Simulation summary

Formula	Case	Method	Remark	Smallest bond length d(Ti–N) [Å]	Ti-N bond length (max) [Å]	Ti–O bond length to the adsorbate [Å]	Ti–C bond length to the adsorbate [Å]
NH-terminated TiN(111) (1 ML of NH on the sites of the next N layer)	surface Ti atom (bonded to 3 N, and to O and C of the adsorbate; 0.8 Å above the adsorbate-free surface's top heavy atom) beside intact adsorbed hexafluoroacetylacetone (enol), at a coverage of 1.08/nm²	r²SCAN+rVV10	an idealized termination; a bond of the surface opens	1.94	2.01	1.91	2.10